Simulation summary

Task: estimate the r2SCAN+rVV10 result for Bi1 La4 Te7 (P-4m2, No. 115).
Answer: colour CIELAB (L*) 60, colour CIELAB (a*) 0.00, colour CIELAB (b*) -8 and colour CIELAB (C*) 8

Task: estimate the r2SCAN result for Pt4 Y2 Zn3 (Cmce, No. 64).
Answer: colour CIELAB (L*) 78, colour CIELAB (a*) 0.00, colour CIELAB (b*) 3 and colour CIELAB (C*) 3

Task: estimate the r2SCAN result for PdPtCuSb (F-43m).
Answer: colour CIELAB (L*) 75, colour CIELAB (a*) -5, colour CIELAB (b*) 0.00 and colour CIELAB (C*) 5

Task: estimate the r2SCAN result for Al4 La1 Ni2 Sc1 (Amm2, No. 38).
Answer: colour CIELAB (L*) 78, colour CIELAB (a*) 0.00, colour CIELAB (b*) 2 and colour CIELAB (C*) 2

Q: What does r2SCAN give for B6 Hf1 Nb2 (P6/mmm, No. 191)?
A: The colour CIELAB (L*) is 81, the colour CIELAB (a*) is 2, the colour CIELAB (b*) is 16 and the colour CIELAB (C*) is 16.

Q: What does r2SCAN give for Ru4 Sb1 Zr3 (R-3m, No. 166)?
A: The colour CIELAB (L*) is 77, the colour CIELAB (a*) is -1, the colour CIELAB (b*) is -2 and the colour CIELAB (C*) is 2.

Q: What does r2SCAN give for Cr1 Ta4 (I4/m, No. 87)?
A: The colour CIELAB (L*) is 77, the colour CIELAB (a*) is 2, the colour CIELAB (b*) is -2 and the colour CIELAB (C*) is 3.

Q: What does r2SCAN give for As2 Ba1 Pd6 (P4/mmm, No. 123)?
A: The colour CIELAB (L*) is 82, the colour CIELAB (a*) is -4, the colour CIELAB (b*) is 6 and the colour CIELAB (C*) is 7.

Task: estimate the r2SCAN result for Ta2 Tc1 (I4/mmm, No. 139).
Answer: colour CIELAB (L*) 80, colour CIELAB (a*) 1, colour CIELAB (b*) -1 and colour CIELAB (C*) 2

Task: estimate the r2SCAN result for Ge4 Ni2 Sc3 (C2/m, No. 12).
Answer: colour CIELAB (L*) 75, colour CIELAB (a*) 0.00, colour CIELAB (b*) 1 and colour CIELAB (C*) 1

Task: estimate the r2SCAN result for Mg1 Se6 Y5 (C2/m, No. 12).
Answer: colour CIELAB (L*) 76, colour CIELAB (a*) 4, colour CIELAB (b*) 56 and colour CIELAB (C*) 57

Q: What does r2SCAN give for P3 Pd2 Zr2 (C2/m, No. 12)?
A: The colour CIELAB (L*) is 75, the colour CIELAB (a*) is 0.00, the colour CIELAB (b*) is 4 and the colour CIELAB (C*) is 4.

Q: What does r2SCAN give for Pt1 V2 (Fmmm, No. 69)?
A: The colour CIELAB (L*) is 82, the colour CIELAB (a*) is 0.00, the colour CIELAB (b*) is 0.00 and the colour CIELAB (C*) is 0.00.

Task: estimate the r2SCAN result for Al2 Hf6 Rh1 (P-62m, No. 189).
Answer: colour CIELAB (L*) 76, colour CIELAB (a*) -1, colour CIELAB (b*) 0.00 and colour CIELAB (C*) 1

Task: estimate the r2SCAN+rVV10 result for Bi2 Cs2 In1 (C2/m, No. 12).
Answer: colour CIELAB (L*) 66, colour CIELAB (a*) -1, colour CIELAB (b*) -3 and colour CIELAB (C*) 3

Task: estimate the r2SCAN result for Sc2Mg3Hf2 (Cmmm).
Answer: colour CIELAB (L*) 83, colour CIELAB (a*) 1, colour CIELAB (b*) 3 and colour CIELAB (C*) 4

Q: What does r2SCAN give for Ag2 Bi1 Ga1 (R-3m, No. 166)?
A: The colour CIELAB (L*) is 86, the colour CIELAB (a*) is -1, the colour CIELAB (b*) is 8 and the colour CIELAB (C*) is 8.

Task: estimate the r2SCAN result for ZrNi3 (R-3m).
Answer: colour CIELAB (L*) 83, colour CIELAB (a*) -2, colour CIELAB (b*) -2 and colour CIELAB (C*) 3

Task: estimate the r2SCAN result for PrNi2B2C (I4/mmm).
Answer: colour CIELAB (L*) 75, colour CIELAB (a*) 0.00, colour CIELAB (b*) -4 and colour CIELAB (C*) 4

Q: What does r2SCAN give for Ga1 W3 (Pm-3n, No. 223)?
A: The colour CIELAB (L*) is 80, the colour CIELAB (a*) is 0.00, the colour CIELAB (b*) is 1 and the colour CIELAB (C*) is 1.

Q: What does r2SCAN give for NbWCrMn (F-43m)?
A: The colour CIELAB (L*) is 83, the colour CIELAB (a*) is 1, the colour CIELAB (b*) is 2 and the colour CIELAB (C*) is 2.

Q: What does r2SCAN give for NiPd2Zn5 (I4/mmm)?
A: The colour CIELAB (L*) is 80, the colour CIELAB (a*) is 0.00, the colour CIELAB (b*) is 4 and the colour CIELAB (C*) is 4.

Task: estimate the r2SCAN+rVV10 result for Ba1 Sb1 Sn1 (P-6m2, No. 187).
Answer: colour CIELAB (L*) 71, colour CIELAB (a*) -1, colour CIELAB (b*) -4 and colour CIELAB (C*) 4

Task: estimate the r2SCAN result for Ba1 Pd1 Pt2 Si2 (P-3m1, No. 164).
Answer: colour CIELAB (L*) 80, colour CIELAB (a*) -3, colour CIELAB (b*) 18 and colour CIELAB (C*) 19